Computed values

calcium metavanadate [No. 12], neutral vacant O site (site 1 of 3), 27-site supercell; PW91; net spin magnetisation per cell 2 μB; maximum local spin moment 0.725 μB
Ga2Al2Se3S [No. 156], Cl on the S site (site 1 of 2), dopant: Cl, 12.5%; vdW-DF2 (remark: doubtful: the moment doesn't fit the electron count, so bands are partly filled on this k-mesh); net spin magnetisation per cell 0.778 μB; maximum local spin moment 0.156 μB
Ti5SiN8 [I-4], neutral Li interstitial, 28-atom cell; DFT-r2SCAN (remark: doubtful); net spin magnetisation per cell 0.185 μB; maximum local spin moment 0.025 μB
In2AlAs2Sb [No. 44], neutral vacant Al site, 30-site supercell; PBEsol0; net spin magnetisation per cell 1 μB; maximum local spin moment 0.106 μB
Hf3S5Se [No. 156], neutral vacant S site (site 2 of 5), 36-site supercell; r2SCAN+D3(BJ) (remark: doubtful: the moment doesn't fit the electron count, so bands are partly filled on this k-mesh); net spin magnetisation per cell 1.21 μB; maximum local spin moment 0.155 μB
α-quartz GeO2 [P3221], neutral Ge vacancy, 27-atom cell; PBE+D3; net spin magnetisation per cell 4.001 μB; maximum local spin moment 0.841 μB
LaYP2O8 [No. 119], neutral vacant P site (site 1 of 2), 36-site supercell; DFT-PBE; net spin magnetisation per cell 1 μB; maximum local spin moment 0.378 μB
GeSi5N8 [No. 82], B on the Si site (site 2 of 2), 1 out of 10; DFT-PBE; net spin magnetisation per cell 1 μB; maximum local spin moment 0.069 μB
ScCu2InO4 [No. 164], neutral vacant Sc site, 32-site supercell; DFT-PBEsol (remark: doubtful); net spin magnetisation per cell 3 μB; maximum local spin moment 0.220 μB
manganese chromite [No. 216], neutral vacant O site (site 2 of 2), 28-site supercell; DFT-r2SCAN; net spin magnetisation per cell 24 μB; maximum local spin moment 4.016 μB
sodium germanate [No. 36], Sb on the Ge site, 1 out of 6; DFT (LDA); net spin magnetisation per cell 0.930 μB; maximum local spin moment 0.216 μB
boron nitride [No. 187], neutral native B interstitial, 48-site supercell; rVV10; net spin magnetisation per cell 1 μB; maximum local spin moment 0.158 μB
GeSiO4 [No. 4], B on the Si site, 1 out of 4; DFT-PBE; net spin magnetisation per cell 1 μB; maximum local spin moment 0.260 μB
WMo2S4Se2 [P3m1], neutral Mo vacancy (next to 6 S), 36-atom cell; DFT (LDA) (remark: doubtful: the moment doesn't fit the electron count, so bands are partly filled on this k-mesh); net spin magnetisation per cell 1.664 μB; maximum local spin moment 0.212 μB
chromium(III) fluoride [No. 167], Zn on the Cr site, dopant: Zn, 12.5%; DFT-PBEsol; net spin magnetisation per cell 20 μB; maximum local spin moment 2.791 μB
SiGe [No. 156], neutral vacant Ge site, 36-site supercell; DFT-r2SCAN (remark: doubtful); net spin magnetisation per cell 0.500 μB; maximum local spin moment 0.119 μB
ZnO [P42/mnm], Ag substituting for Zn, 1 in 16; DFT-PBE; net spin magnetisation per cell 1 μB; maximum local spin moment 0.298 μB
CuAl5S8 [F-43m], neutral Al vacancy (6-fold site), 28-atom cell; PBE+D3 (remark: doubtful); net spin magnetisation per cell 0.012 μB; maximum local spin moment 0.003 μB
InGaPAs [No. 8], neutral native P interstitial, 36-site supercell; DFT (LDA) (remark: doubtful: the moment doesn't fit the electron count, so bands are partly filled on this k-mesh); net spin magnetisation per cell 0.750 μB; maximum local spin moment 0.286 μB
Li6SbBi [No. 166], neutral vacant Li site (next to 1 Bi, 10 Li and 3 Sb), in-plane biaxial strain of -0.5%, (0001) orientation (pseudocubic {111}), 32-atom simulation cell; PBE+D3 (remark: doubtful); net spin magnetisation per cell 0.000 μB; maximum local spin moment 0.000 μB
MgRh2O4 [No. 141], Ru on the Rh site, 1 out of 8; DFT-r2SCAN; net spin magnetisation per cell 0.999 μB; maximum local spin moment 0.832 μB
Si3Ge2Sn [No. 156], P on the Ge site (next to 4 Si), ε_biaxial = +1%, strain plane (0001) in the ordered-cell basis, doping level 1/8; DFT-HSE06 (remark: doubtful); net spin magnetisation per cell 0.500 μB; maximum local spin moment 0.011 μB
aktashite (Cu6Hg3As4S12), P on the S site (site 4 of 4), 1 out of 12; DFT-PBEsol (remark: doubtful); net spin magnetisation per cell 0.268 μB; maximum local spin moment 0.035 μB
Li2MgMn3O8 [No. 166], neutral F in an interstitial position, 28-site supercell; DFT-PBE; net spin magnetisation per cell 17 μB; maximum local spin moment 2.400 μB